[r2SCAN+rVV10] Bi2WTe5 in P-1: formation energy per atom = -0.2 eV/atom
[r2SCAN] MoC₂ in P321, #150, spin polarisation off: formation energy per atom = 0.1 eV/atom
[r2SCAN] defect pyrochlore NaSbO₃: formation energy per atom = -1.7 eV/atom
[r2SCAN] RuIrO3 in P-1: formation energy per atom = -0.9 eV/atom
[r2SCAN] MoY₂N₄ in I4/mmm, #139: formation energy per atom = -1.2 eV/atom
[r2SCAN] Au₂Si₃Bi in P-1, #2: formation energy per atom = 0.0 eV/atom
[r2SCAN] BiCu₅Y₂ in P4/mmm, #123: formation energy per atom = -0.1 eV/atom
[r2SCAN+rVV10] TaC2O6 in P-4: formation energy per atom = -2.0 eV/atom
[r2SCAN+U] NiAu2ZrO4 in Pm: formation energy per atom = -1.7 eV/atom
[r2SCAN] TiFeBa₃N₄ in P2₁/m, #11: formation energy per atom = -1.0 eV/atom
[r2SCAN+rVV10] GeAs₂S₅ in Pnna, #52: formation energy per atom = -0.2 eV/atom
[r2SCANh] Ir₂BaO₅ in P-1, #2: formation energy per atom = -1.4 eV/atom
[r2SCAN] AuLa₃O₆ in P2₁/c, #14: formation energy per atom = -2.8 eV/atom
[r2SCAN] CaZnSn2 in P3m1: formation energy per atom = -0.4 eV/atom
[r2SCAN] Al₇B₁₆ in Pmmm, #47, spin polarisation off: formation energy per atom = 0.0 eV/atom
[r2SCAN+rVV10] BeMgSe₂ in I-42d, #122: formation energy per atom = -1.2 eV/atom
[r2SCAN] Sn₃Ni₂Fe in Cmmm, #65: formation energy per atom = 0.0 eV/atom
[r2SCAN+rVV10] LaInSe3 in Pnma: formation energy per atom = -1.5 eV/atom
[r2SCAN] FeCrGe in P4/mmm, #123: formation energy per atom = 0.1 eV/atom
[PBEsol] Ga₃MoZr in C2/m, #12: formation energy per atom = -0.4 eV/atom
[r2SCAN+rVV10] Pd₃Cu₂Te₄ in Fd-3m, #227: formation energy per atom = -0.2 eV/atom
[r2SCAN] ZrSi₃ in Pmma, #51: formation energy per atom = -0.4 eV/atom
[r2SCAN] Cu₂NiZr in Cm, #8: formation energy per atom = -0.2 eV/atom
[r2SCAN+rVV10] NiC in P-3m1, #164: formation energy per atom = 0.0 eV/atom
[r2SCAN] Sr₄S₃ in I-43m, #217: formation energy per atom = -2.1 eV/atom
[r2SCAN+rVV10] Ti2OSe2 in P-1: formation energy per atom = -1.9 eV/atom
[r2SCAN+rVV10] Ag2CdSiS4 in Pmn21: formation energy per atom = -0.6 eV/atom
[r2SCAN+rVV10] La(TeO2)(SO4) in P-421m: formation energy per atom = -2.0 eV/atom
[r2SCAN+rVV10] VMn₂Te₅ in P1, #1: formation energy per atom = -0.5 eV/atom
[r2SCAN+rVV10] VRhS₄ in P1, #1: formation energy per atom = -0.8 eV/atom
[r2SCAN] spinel Sc₂MgS₄: formation energy per atom = -2.1 eV/atom
[r2SCAN] ReCaO₃ in C2/m, #12, spin polarisation off: formation energy per atom = -2.4 eV/atom